Relaxed structures from a DFT study of N on Se's site at the Se core of the 30° Shockley partial in ZnSe (F-43m)

They can include metastable forms and reference structures, such as a clean host or a free molecule. Learned potentials proposed many of the starting structures, and made any amorphous part.

The defect in the dipole's cell (NSe287Zn288, charge +2, net moment 1 μB), relaxed in r2SCAN:
576
Lattice="21.4935 -19.6491 0.9503 20.2659 19.6491 -1.1305 0 0 16.0278" pbc="T T T"
Zn 27.229 10.265 -0.518
Se 27.233 12.702 -0.478
Se 22.652 6.136 -0.352
Zn 17.988 6.926 -0.352
Zn 24.946 6.979 -0.412
Se 17.981 9.381 -0.381
Se 24.931 9.421 -0.427
Zn 13.329 10.182 -0.447
Zn 20.296 10.211 -0.376
Se 13.361 12.655 -0.439
Se 20.32 12.665 -0.351
Zn 15.692 13.462 -0.364
Zn 22.635 13.501 -0.383
Zn 22.713 3.691 -0.273
Se 22.69 15.952 -0.302
Zn 18.09 16.76 -0.264
Se 18.329 -0.422 -0.05
Se 25.238 -0.419 -0.074
Zn 20.617 0.412 -0.079
Zn 27.486 0.467 -0.099
Zn 18.476 -2.872 0.095
Zn 25.426 -2.877 0.116
Se 16.185 -3.711 0.182
Se 30.207 -3.622 0.227
Zn 30.187 -6.125 0.318
Zn 11.583 -3.052 0.266
Zn 9.091 0.215 0.345
Se 13.932 -7.005 0.382
Zn 9.266 -6.12 0.511
Se 9.252 -3.678 0.52
Zn 32.561 -2.911 0.574
Se 37.246 -3.721 0.664
Zn 4.737 -2.851 0.756
Se 39.721 -0.427 0.812
Se 4.958 -0.406 0.882
Se 32.777 -0.415 0.863
Zn 37.436 0.415 0.862
Zn 2.647 0.421 0.966
Se 37.592 2.865 1.064
Se 9.801 2.643 1.218
Zn 5.146 3.65 1.159
Zn 33.081 3.795 1.207
Se 33.059 6.212 1.278
Zn 30.744 0.669 1.404
Zn 7.511 6.905 1.373
Se 30.75 3.036 1.453
Zn 12.111 3.528 1.515
Se 12.149 6.025 1.503
Zn 28.403 7.033 1.46
Se 28.398 9.461 1.472
Zn 26.081 13.504 1.544
Se 26.121 6.163 1.587
Zn 14.465 6.88 1.598
Zn 21.475 6.945 1.65
Se 14.487 9.353 1.564
Se 21.458 9.394 1.626
Zn 16.808 10.182 1.62
Zn 23.765 10.228 1.584
Se 16.843 12.646 1.64
Se 23.774 12.673 1.615
Se 16.919 2.845 1.705
Se 23.885 2.861 1.74
Zn 19.231 3.667 1.735
Zn 26.151 3.727 1.66
Se 19.168 6.117 1.657
Zn 19.166 13.476 1.657
Se 19.228 15.935 1.731
Zn 21.551 16.778 1.71
Se 21.777 -0.418 1.939
Se 28.704 -0.404 1.93
Zn 17.11 0.405 1.913
Zn 24.06 0.418 1.916
Se 14.806 -0.438 1.957
Se 24.282 -16.775 2.101
Zn 19.651 -15.948 2.135
Se 19.631 -3.685 2.111
Se 26.636 -3.668 2.142
Zn 21.934 -2.87 2.087
Se 19.701 -13.495 2.212
Se 26.668 -13.528 2.208
Zn 22.024 -12.673 2.185
Se 22.039 -10.215 2.211
Zn 24.36 -9.407 2.218
Se 24.352 -6.942 2.187
Zn 19.694 -6.138 2.188
Zn 26.672 -6.143 2.229
Zn 14.979 -2.891 2.152
Zn 28.962 -2.891 2.187
Zn 15.121 -12.656 2.305
Se 29.017 -10.261 2.3
Zn 17.415 -9.401 2.261
Se 17.386 -6.954 2.252
Se 31.356 -6.953 2.339
Se 12.694 -3.715 2.323
Se 15.104 -10.222 2.356
Zn 31.336 -9.441 2.386
Zn 12.735 -6.158 2.362
Zn 10.443 -9.372 2.481
Se 10.418 -6.933 2.516
Zn 33.693 -6.18 2.509
Se 33.744 -3.698 2.579
Zn 8.174 -2.921 2.598
Se 8.378 -0.507 2.564
Se 5.852 -3.706 2.747
Zn 36.099 -2.902 2.67
Zn 40.899 0.416 2.819
Se 1.436 -0.413 2.943
Se 36.252 -0.434 2.851
Zn 6.098 0.403 2.929
Zn 34.005 0.465 2.888
Zn 36.482 3.715 3.081
Se 6.303 2.84 3.184
Se 34.154 2.894 3.189
Zn 8.704 3.477 3.259
Zn 31.9 7.035 3.295
Se 8.683 6.004 3.359
Se 11.004 9.365 3.45
Zn 29.548 3.83 3.472
Se 29.581 6.24 3.451
Zn 10.984 6.881 3.486
Zn 27.225 10.247 3.491
Se 27.221 12.68 3.536
Se 13.381 2.821 3.586
Se 15.67 6.1 3.613
Zn 24.943 6.97 3.596
Se 17.981 9.38 3.626
Se 24.926 9.411 3.581
Zn 13.327 10.181 3.556
Zn 20.296 10.208 3.631
Se 13.36 12.655 3.566
Zn 15.691 13.464 3.642
Zn 22.629 13.496 3.627
Se 27.325 2.894 3.669
Zn 15.705 3.643 3.683
Zn 22.707 3.684 3.734
Se 22.648 6.13 3.655
Zn 17.987 6.923 3.653
Se 20.316 12.662 3.657
Se 22.683 15.949 3.701
Zn 18.09 16.761 3.743
Se 20.413 2.852 3.753
Se 11.27 -0.523 3.875
Se 18.282 -0.418 3.929
Se 25.236 -0.419 3.938
Zn 13.553 0.392 3.909
Zn 20.579 0.407 3.916
Zn 27.485 0.468 3.91
Se 20.789 -16.779 4.126
Zn 23.12 -15.951 4.101
Se 23.114 -3.68 4.105
Zn 18.439 -2.867 4.095
Zn 25.426 -2.877 4.126
Se 23.176 -13.493 4.18
Zn 18.564 -12.667 4.225
Zn 25.504 -12.685 4.195
Se 25.53 -10.218 4.221
Zn 20.881 -9.402 4.217
Se 20.858 -6.946 4.195
Se 27.865 -6.936 4.243
Zn 16.205 -6.133 4.248
Zn 23.174 -6.14 4.185
Se 16.138 -3.682 4.17
Se 30.209 -3.622 4.233
Se 16.244 -13.49 4.299
Se 18.564 -10.217 4.261
Zn 27.856 -9.414 4.282
Zn 30.19 -6.125 4.322
Zn 11.501 -2.882 4.345
Zn 13.931 -9.393 4.357
Se 13.9 -6.952 4.362
Se 11.61 -10.183 4.47
Zn 9.26 -6.156 4.556
Se 9.227 -3.724 4.639
Zn 32.563 -2.911 4.58
Se 37.245 -3.719 4.67
Zn 4.733 -2.866 4.771
Se 39.727 -0.426 4.815
Se 4.882 -0.41 4.891
Se 32.778 -0.414 4.869
Zn 37.44 0.411 4.867
Zn 2.586 0.43 4.956
Se 37.595 2.86 5.068
Zn 5.114 3.698 5.164
Zn 33.082 3.806 5.213
Se 33.057 6.226 5.283
Zn 7.513 6.917 5.32
Zn 30.748 0.675 5.41
Se 9.889 2.787 5.393
Se 30.752 3.042 5.459
Se 12.178 6.105 5.521
Zn 28.4 7.027 5.47
Se 28.396 9.454 5.484
Zn 12.191 3.642 5.564
Se 26.118 6.159 5.596
Zn 14.498 6.918 5.605
Se 14.499 9.382 5.571
Se 21.459 9.395 5.634
Zn 16.821 10.196 5.626
Zn 23.765 10.228 5.592
Se 16.847 12.658 5.647
Se 23.773 12.674 5.624
Zn 26.079 13.504 5.554
Se 16.916 2.852 5.711
Se 23.878 2.857 5.748
Zn 19.227 3.669 5.741
Zn 26.146 3.723 5.668
Se 19.168 6.12 5.665
Zn 21.476 6.945 5.657
Zn 19.169 13.483 5.666
Se 19.23 15.94 5.739
Zn 21.553 16.784 5.719
Se 14.78 -0.414 5.936
Se 21.748 -0.418 5.939
Se 28.709 -0.402 5.936
Zn 10.253 0.356 5.857
Zn 17.085 0.407 5.901
Zn 24.038 0.414 5.919
Se 24.267 -16.768 6.102
Zn 19.653 -15.949 6.138
Se 19.607 -3.677 6.111
Se 26.641 -3.669 6.147
Zn 21.916 -2.87 6.09
Se 19.707 -13.498 6.216
Se 26.661 -13.494 6.2
Zn 22.029 -12.674 6.188
Se 22.045 -10.217 6.214
Zn 24.366 -9.408 6.221
Se 24.357 -6.944 6.192
Zn 19.682 -6.131 6.192
Zn 26.677 -6.143 6.234
Zn 14.955 -2.857 6.16
Zn 28.965 -2.89 6.193
Zn 15.115 -12.63 6.31
Se 29.02 -10.252 6.287
Zn 17.406 -9.387 6.265
Se 31.359 -6.952 6.345
Se 17.368 -6.937 6.253
Se 12.677 -3.707 6.329
Se 15.088 -10.19 6.357
Zn 31.341 -9.439 6.388
Zn 12.73 -6.146 6.372
Zn 10.445 -9.39 6.495
Se 10.426 -6.957 6.543
Zn 33.696 -6.178 6.516
Se 33.745 -3.697 6.586
Zn 8.126 -2.854 6.691
Zn 36.101 -2.901 6.678
Se 5.834 -3.701 6.768
Zn 40.896 0.416 6.831
Se 8.197 -0.421 6.94
Se 36.255 -0.433 6.858
Zn 5.963 0.484 6.915
Zn 34.007 0.465 6.893
Se 1.433 -0.407 6.963
Zn 36.484 3.714 7.082
Se 6.264 2.91 7.181
Se 34.156 2.894 7.191
Zn 8.637 3.683 7.295
Zn 31.902 7.039 7.307
Se 8.658 6.14 7.361
Zn 29.55 3.831 7.48
Se 29.583 6.242 7.461
Zn 10.995 6.913 7.508
Se 11.009 9.391 7.464
Zn 27.228 10.255 7.501
Se 27.229 12.691 7.544
Se 13.432 2.853 7.613
Se 15.683 6.124 7.626
Zn 24.942 6.972 7.604
Se 17.986 9.39 7.634
Se 24.929 9.414 7.589
Zn 13.334 10.192 7.569
Zn 20.3 10.214 7.64
Se 13.363 12.664 7.576
Zn 22.631 13.502 7.638
Se 27.326 2.895 7.675
Zn 15.743 3.675 7.702
Zn 22.701 3.683 7.743
Se 22.647 6.129 7.664
Zn 18 6.936 7.664
Se 20.318 12.667 7.665
Zn 15.695 13.468 7.652
Se 22.681 15.954 7.714
Se 20.405 2.851 7.762
Zn 18.092 16.764 7.752
Se 18.245 -0.412 7.941
Se 25.237 -0.42 7.934
Zn 20.553 0.404 7.922
Zn 27.485 0.469 7.912
Se 11.453 -0.433 7.984
Zn 13.695 0.435 7.972
Se 20.784 -16.779 8.133
Zn 23.111 -15.945 8.11
Se 23.114 -3.682 8.1
Zn 18.422 -2.86 8.102
Zn 25.425 -2.878 8.127
Se 23.178 -13.489 8.188
Zn 18.568 -12.669 8.226
Zn 25.506 -12.677 8.207
Se 25.532 -10.213 8.229
Zn 20.885 -9.404 8.218
Se 20.861 -6.948 8.19
Se 27.867 -6.937 8.248
Zn 23.176 -6.142 8.187
Se 16.114 -3.667 8.179
Se 30.211 -3.62 8.24
Se 16.247 -13.491 8.291
Se 18.568 -10.219 8.254
Zn 27.86 -9.417 8.281
Zn 16.196 -6.12 8.255
Zn 30.191 -6.124 8.328
Zn 11.514 -2.848 8.328
Zn 13.925 -9.366 8.37
Se 13.883 -6.918 8.388
Se 11.612 -10.179 8.489
Zn 9.273 -6.154 8.571
Zn 32.565 -2.91 8.587
Se 9.261 -3.719 8.656
Se 37.248 -3.716 8.678
Zn 4.727 -2.849 8.792
Se 39.727 -0.424 8.829
Se 4.865 -0.394 8.927
Se 32.78 -0.413 8.875
Zn 37.44 0.414 8.876
Zn 2.575 0.432 8.995
Zn 9.4 0.424 9.009
Se 37.593 2.864 9.074
Zn 5.09 3.707 9.186
Zn 33.083 3.796 9.217
Se 9.772 2.846 9.329
Se 33.061 6.214 9.286
Zn 30.746 0.67 9.415
Zn 7.492 6.952 9.359
Se 30.752 3.037 9.465
Zn 12.138 3.577 9.545
Se 12.156 6.061 9.534
Zn 28.403 7.037 9.477
Se 28.401 9.466 9.494
Se 26.122 6.165 9.603
Zn 14.476 6.897 9.615
Se 14.492 9.366 9.582
Se 21.46 9.396 9.641
Zn 16.814 10.188 9.635
Zn 23.767 10.233 9.599
Se 23.779 12.68 9.63
Zn 26.084 13.521 9.561
Se 16.917 2.844 9.733
Zn 26.15 3.728 9.673
Se 19.168 6.117 9.676
Zn 21.476 6.947 9.666
Se 16.846 12.652 9.656
Zn 19.168 13.48 9.675
Se 19.228 15.938 9.748
Zn 21.551 16.783 9.732
Se 23.884 2.86 9.752
Zn 19.229 3.667 9.757
Se 21.767 -0.42 9.924
Se 28.705 -0.403 9.94
Zn 24.052 0.416 9.917
Zn 17.081 0.4 9.95
Se 24.25 -16.763 10.113
Zn 19.652 -15.947 10.147
Se 19.62 -3.685 10.098
Zn 21.926 -2.872 10.088
Se 14.765 -0.416 10.05
Se 19.706 -13.495 10.222
Se 26.652 -13.485 10.221
Zn 22.029 -12.673 10.198
Se 22.044 -10.216 10.222
Zn 24.366 -9.408 10.232
Se 17.382 -6.952 10.238
Se 24.355 -6.944 10.199
Zn 19.692 -6.138 10.189
Zn 26.676 -6.144 10.238
Se 26.638 -3.669 10.152
Zn 14.959 -2.864 10.193
Zn 28.963 -2.891 10.199
Zn 15.122 -12.65 10.306
Se 15.103 -10.214 10.338
Se 29.013 -10.225 10.306
Zn 17.417 -9.399 10.262
Zn 31.339 -9.428 10.402
Se 31.359 -6.943 10.355
Zn 12.712 -6.083 10.399
Se 12.64 -3.614 10.397
Zn 10.448 -9.368 10.512
Zn 33.697 -6.173 10.525
Se 10.423 -6.929 10.575
Se 33.746 -3.693 10.594
Zn 8.177 -2.886 10.713
Zn 36.102 -2.899 10.686
Se 5.857 -3.687 10.774
Zn 40.894 0.418 10.848
Se 36.257 -0.431 10.867
Zn 6.029 0.413 10.947
Zn 34.008 0.464 10.901
Se 1.428 -0.409 10.993
Se 8.33 -0.439 10.992
Zn 36.485 3.714 11.091
Se 6.244 2.868 11.183
Se 34.156 2.892 11.2
Zn 8.59 3.652 11.327
Zn 31.903 7.02 11.308
Se 8.646 6.12 11.373
Zn 29.549 3.826 11.485
Se 29.581 6.236 11.465
Zn 10.98 6.9 11.516
Se 11.004 9.379 11.47
Zn 27.228 10.267 11.508
Se 13.354 2.768 11.628
Se 15.658 6.083 11.632
Zn 24.947 6.98 11.61
Se 17.978 9.374 11.641
Se 24.931 9.422 11.596
Zn 13.329 10.186 11.576
Zn 20.294 10.207 11.647
Se 13.361 12.659 11.583
Se 27.225 12.702 11.555
Zn 22.634 13.501 11.646
Se 27.325 2.892 11.681
Zn 15.692 3.626 11.707
Zn 22.715 3.691 11.749
Se 22.653 6.136 11.67
Zn 17.979 6.916 11.67
Se 20.32 12.662 11.672
Zn 15.692 13.465 11.659
Se 22.689 15.951 11.718
Se 20.425 2.854 11.768
Zn 18.091 16.762 11.76
Se 18.328 -0.427 11.924
Se 25.235 -0.421 11.941
Zn 20.615 0.41 11.917
Zn 27.483 0.466 11.919
Se 20.782 -16.776 12.144
Zn 23.111 -15.945 12.129
Se 23.113 -3.681 12.107
Zn 18.463 -2.876 12.1
Zn 25.425 -2.879 12.134
Zn 13.706 0.397 12.134
Se 23.174 -13.488 12.201
Zn 18.567 -12.67 12.235
Zn 25.503 -12.682 12.234
Se 25.529 -10.215 12.244
Zn 20.884 -9.404 12.227
Se 20.859 -6.948 12.198
Zn 16.223 -6.161 12.25
Zn 23.175 -6.142 12.195
Se 16.17 -3.712 12.158
Se 30.208 -3.618 12.248
Se 16.246 -13.492 12.3
Se 18.566 -10.219 12.263
Zn 13.941 -9.421 12.349
Zn 27.852 -9.405 12.301
Se 13.919 -6.984 12.338
Se 27.863 -6.928 12.259
Zn 30.189 -6.12 12.338
Se 11.618 -10.201 12.486
Zn 11.526 -3.026 12.518
Zn 9.255 -6.111 12.603
Zn 32.563 -2.909 12.595
Se 9.217 -3.677 12.749
Se 37.247 -3.718 12.686
Zn 4.736 -2.845 12.806
Se 39.726 -0.425 12.843
Se 32.778 -0.413 12.883
Zn 37.44 0.414 12.887
Se 4.907 -0.403 12.957
Zn 2.619 0.427 13.005
Se 37.593 2.864 13.084
Se 11.46 -0.582 13.181
Zn 5.119 3.66 13.223
Zn 33.082 3.795 13.226
Zn 9.057 0.318 13.262
Se 9.728 2.765 13.33
Se 33.06 6.213 13.296
Zn 30.744 0.67 13.422
Zn 7.487 6.944 13.37
Se 30.751 3.036 13.472
Se 12.14 6.035 13.534
Zn 28.4 7.024 13.482
Se 28.393 9.451 13.496
Zn 12.089 3.548 13.569
Se 26.119 6.16 13.609
Zn 14.462 6.881 13.619
Se 14.487 9.353 13.585
Se 21.468 9.407 13.647
Zn 16.808 10.181 13.64
Zn 23.775 10.253 13.605
Se 23.801 12.702 13.637
Zn 26.108 13.578 13.569
Se 16.936 2.846 13.726
Zn 26.151 3.724 13.681
Se 19.173 6.127 13.679
Zn 21.482 6.957 13.671
Se 16.844 12.646 13.661
Zn 19.166 13.477 13.679
Zn 21.557 16.778 13.733
Se 23.886 2.859 13.761
Zn 19.244 3.68 13.755
Se 19.231 15.935 13.754
Se 21.772 -0.418 13.948
Se 28.704 -0.404 13.948
Zn 17.247 0.419 13.934
Zn 24.057 0.416 13.93
Se 14.995 -0.485 14.004
Se 24.261 -16.768 14.124
Se 19.627 -3.685 14.117
Zn 21.932 -2.869 14.1
Zn 19.652 -15.948 14.159
Se 19.704 -13.496 14.233
Se 26.657 -13.517 14.235
Zn 22.027 -12.674 14.211
Se 22.041 -10.216 14.232
Zn 24.364 -9.408 14.244
Se 24.353 -6.943 14.209
Zn 19.693 -6.139 14.201
Se 26.636 -3.669 14.161
Zn 15.052 -2.942 14.186
Zn 28.961 -2.891 14.207
Zn 15.12 -12.649 14.317
Se 29.011 -10.232 14.314
Zn 17.413 -9.404 14.274
Se 17.383 -6.956 14.258
Zn 26.673 -6.144 14.253
Se 15.097 -10.214 14.355
Zn 31.337 -9.434 14.409
Se 31.357 -6.948 14.361
Zn 12.778 -6.307 14.391
Se 12.813 -3.886 14.37
Zn 10.444 -9.414 14.508
Se 10.439 -6.985 14.55
Zn 33.694 -6.177 14.532
Se 33.744 -3.696 14.601
Zn 36.1 -2.901 14.693
Zn 8.115 -2.382 14.729
Se 5.911 -3.627 14.78
N 8.15 -0.422 14.803
Se 36.252 -0.433 14.874
Zn 6.333 0.276 14.92
Zn 40.907 0.416 14.856
Zn 34.004 0.463 14.909
Se 1.446 -0.414 14.994
Zn 36.482 3.714 15.1
Se 6.296 2.803 15.197
Se 34.154 2.892 15.209
Zn 8.614 3.668 15.329
Zn 31.901 7.02 15.32
Se 8.655 6.123 15.381
Zn 29.55 3.825 15.493
Se 29.581 6.234 15.472
Zn 10.987 6.895 15.521
Se 11.006 9.375 15.475
Se 11.556 -0.608 15.598
Se 13.411 2.799 15.597
Se 15.669 6.102 15.634
Se 27.326 2.892 15.689
Zn 15.726 3.652 15.703
Se 20.421 2.855 15.774
Zn 13.805 0.405 15.923
Zn 23.12 -15.952 16.136
Se 23.115 -3.68 16.119
Se 20.789 -16.779 16.153
Se 23.178 -13.494 16.21
Zn 18.563 -12.669 16.244
Zn 25.51 -12.691 16.238
Zn 20.88 -9.403 16.235
Se 20.858 -6.947 16.21
Zn 23.173 -6.14 16.204
Se 16.243 -13.492 16.311
Se 18.563 -10.219 16.276
Se 25.529 -10.223 16.251
Zn 27.856 -9.422 16.317
Se 27.863 -6.94 16.27
Zn 16.227 -6.161 16.274
Zn 13.945 -9.438 16.388
Se 11.616 -10.201 16.499
